DFT results

substitutional titanium on the silicon site in the vicinity of the polar-face 4H-SiC/SiO₂ interface, 1.3 Å into the amorphous SiO2 from interface 2, the C face, (000-1), of 4H-SiC against SiO2, at a site bonded to 1 C + 3 O by HSE06 hybrid DFT (remark: one site in one model; one charge is only metastable; this method missed its lab check) => transition level above valence band of 4H-SiC (0/-1) 3.50 eV, transition level below conduction band of 4H-SiC (0/-1) -0.37 eV, transition level above valence band of amorphous SiO2 (0/-1) 5.80 eV, transition level below conduction band of amorphous SiO2 (0/-1) 1.67 eV